Calculated properties

1. cubic gallium phosphide, Os_Ga center, charge 0, spin 1/2, about C3v symmetry, nucleus: Os with 4 P at 2.27 to 2.30 Å, part of the defect and with the most spin: PBEsol on HSE06 geometries (remark: transition-metal guests' couplings missed their lab check; much of the isotropic part may be the PAW potential's error; the PAW potential made test molecules' isotropic parts too large; the orbital term is left out, and may be large; the isotropic part lacks core polarization) isotropic hyperfine interaction constant for the osmium-189 nucleus -29.6 MHz
2. bixbyite In2O3 [Ia-3], Os on In's site, charge +2, spin 3/2, on the In site with 6 O at a mean 2.18 Å, about S6 symmetry, nucleus: Os with 6 O at 1.97 to 1.98 Å, part of the defect and with the most spin: DD-PBE0 on HSE06 geometries (remark: transition-metal guests' couplings missed their lab check; much of the isotropic part may be the PAW potential's error; the PAW potential made test molecules' isotropic parts too large; the orbital term is left out, and may be large; the isotropic part lacks core polarization) isotropic hyperfine interaction constant for the osmium-189 nucleus -306 MHz